Computed values

r²SCAN predicts that Ca2Co12As7 (P-6) has a DOS(E_F) of 0.26 per eV per atom.
r²SCAN gives V4MoMn5 intermetallic (P4/mmm) a DOS(E_F) of 0.71 per eV per atom.
r²SCAN predicts that MnCoCuGa (F-43m) has a DOS(E_F) of 0.39 per eV per atom.
r²SCAN predicts that ScHf2Zn (I4/mmm) has a DOS(E_F) of 0.81 per eV per atom.
r2SCAN+rVV10 gives the niobium telluride Nb2Te (P4/nmm) a DOS(E_F) of 0.74 per eV per atom.
r²SCAN gives TmMn4Al8 intermetallic (I4/mmm) a DOS(E_F) of 0.28 per eV per atom.
r²SCAN predicts that Ca2PtCu3Ga4 intermetallic (P-4m2) has a DOS(E_F) of 0.42 per eV per atom.
r²SCAN predicts that CoNiZn2 intermetallic (I4/mmm) has a DOS(E_F) of 0.39 per eV per atom.
r²SCAN predicts that MgAuIn (P-62m) has a DOS(E_F) of 0.37 per eV per atom.
r²SCAN predicts that the palladium platinum germanide PdPt3Ge4 (Pm) has a DOS(E_F) of 0.25 per eV per atom.
r²SCAN gives Y6AgGa5 intermetallic (Cmmm) a DOS(E_F) of 0.45 per eV per atom.
r²SCAN gives the calcium rhenium nitride CaReN2 (P4/mmm) a DOS(E_F) of 0.25 per eV per atom.
r²SCAN gives Ca2Ru2Al (Immm) a DOS(E_F) of 0.42 per eV per atom.
r²SCAN predicts that La6CoRu2Au (R3) has a DOS(E_F) of 0.55 per eV per atom.
r²SCAN predicts that La2Pt5Ga3 intermetallic (Ibam) has a DOS(E_F) of 0.52 per eV per atom.
r²SCAN predicts that ZrNi9Al2 intermetallic (P4/mmm) has a DOS(E_F) of 0.59 per eV per atom.